Computed values

With LDA (VWN), we obtain for Zr4PdPt3Ge4 (Pm) (remark: doubtful: the average over energy may be far from the value at the Fermi level itself, and can even change the other way) a D(E) averaged from about 0.4 eV below to about 0.4 eV above E_F of 0.309 states/eV per atom.